Simulation summary

r2SCAN gives a neutral Zn-on-Te antisite (site 6 of 7) in CdZn7SeTe7 (Pm) (32-atom cell, from the pure elements) a defect formation energy of 3.18 eV.